| Formula | Space group | System | Method | Theoretical bandgap energy [eV] | measured |
|---|---|---|---|---|---|
| trigonal Sr3TeS2 | No. 164 | start: r²SCAN | GW (G₀W₀@r²SCAN) | 3.27 | - |
| LiAlSi2O6 | C2/c | - | HSE06 hybrid DFT | 7.55 | - |
| BaYb2NiO5 | Immm | - | HSE06 hybrid DFT | 3.62 | - |
| tetragonal GeSi2O6 | No. 122 | - | HSE06 hybrid DFT | 7.03 | - |
| zinc-blende beryllium monosulfide | - | - | HSE06 hybrid DFT | 4.08 | band gap 5.5 eV |
| POBr3 | Pnma | - | r²SCAN+rVV10 | 3.51 | - |
| monoclinic La2Ni2O5 | No. 15 | - | r2SCAN meta-GGA | 1.28 | - |
| rhombohedral CuMn4S8 | No. 148 | - | r2SCAN meta-GGA | 0.00 | - |
| rhombohedral MnIn3P3Se | No. 160 | - | r2SCAN meta-GGA | 1.07 | - |
| tetragonal KLaHf2O6 | No. 121 | - | HSE06 hybrid DFT | 5.64 | - |
| monoclinic Sc5Re2O12 | No. 12 | - | DFT (PBE) | 0.14 | - |
| KPt2Te3 | R-3m | - | r2SCAN meta-GGA | 0.66 | - |
| V4Os2BeAl | Pm | - | r2SCAN meta-GGA | 0.00 | - |
| 4H-carborundum | - | - | DFT (PBE) | 2.22 | band gap 3.3 eV (4H) |
| Na2YScO4 | I-4m2 | - | HSE06 hybrid DFT | 5.56 | - |
| orthorhombic BiSc3O4Cl4 | No. 35 | - | r²SCAN+rVV10 | 3.58 | - |